compound	symmetry	case	theory	remark	result
trigonal ordered Sn0.5Ge0.4375Si0.0625	P3m1	+1.5% biaxial strain in the (11-20) plane, other dimensions held	GFN1-xTB (tight binding)	-	E_strained − E_unstrained 5.141 meV/atom; average in-plane normal stress (+ tensile, − compressive) 1.906 GPa
orthorhombic Mg3MoN3	Cmcm	+1.6% biaxial strain in the (001) plane	PET-OMAD-S (machine-learned potential)	doubtful: it relaxed to a cell whose proportions differ from the given one's by over 8%	E_strained − E_unstrained 1.891 meV/atom; average in-plane normal stress (+ tensile, − compressive) 3.366 GPa
SrCu2O4	I41/a	+3.6% shear strain between [110] and [001]	GGA-PBEsol	-	E_strained − E_unstrained 2.243 meV/atom; shearing stress 1.664 GPa
Ru6Al4SiGe	C2/m	+1% uniaxial strain along [100]	SevenNet-0 (machine-learned potential)	-	E_strained − E_unstrained 0.584 meV/atom; uniaxial stress (tension positive) 1.452 GPa
trigonal Zr2TiS4Se2	P3m1	+3% uniaxial strain along [11-20], other dimensions held	rev-vdW-DF2	-	E_strained − E_unstrained 6.878 meV/atom; uniaxial stress (tension positive) 3.425 GPa
trigonal KNiO6I	P312	+2.4% uniaxial strain along [0001]	vdW-DF-C09	-	E_strained − E_unstrained 1.234 meV/atom; uniaxial stress (tension positive) 1.126 GPa
tetragonal RuCo2NiAl4	P4/mmm	+2.4% biaxial strain in the (100) plane	r²SCAN	doubtful	E_strained − E_unstrained 14.57 meV/atom; average in-plane normal stress (+ tensile, − compressive) 7.798 GPa
tetragonal VW4Ge3	I4/mcm	-1.5% biaxial strain in the (001) plane	r²SCAN	-	E_strained − E_unstrained 10.90 meV/atom; average in-plane normal stress (+ tensile, − compressive) -7.840 GPa